Simulation summary

Calculations on HfNb2Re(210) surface [Fm-3m, #225] with r2SCAN meta-GGA yield a surface energy of 2.49 J/m2. With DFT (PBEsol), we obtain for LaCuSi(10-13) surface [P6_3/mmc, #194] a surface energy of 1.24 J/m2.